Computed values

At the DFT-HSE06 level, germanium at the hafnium position (Ge_Hf) in HfZrO4 (HZO) (space group Pc) (net spin 1 μB at charge +1 and 0 μB at charge 0) (remark: from an extrapolated curve; such barriers missed their lab check, and real ones can be far lower) shows a Marcus-theory energy barrier to electron capture, initial charge +1 of 2.36 eV.